Computed values

We ran r2SCAN on low-density a-InGaZnO4 (5.53 g/cm³) with interstitial H (remark: a learned potential made the glass; not checked against measurements; in r2SCAN it would probably ionise first at some sites) and found that its site-to-site standard deviation of the lowest H hopping barrier, metal-to-metal hops, q = -1 is 0.42 eV.